Simulation summary

AlInScMg (space group Pmmm) was studied in r2SCAN+D3(BJ)-ATM, where its E_form equals -0.40 eV per atom.
Within GGA-PBEsol, Rb₂H₂S (space group I4/mmm) is found to have an E_form of -0.64 eV per atom.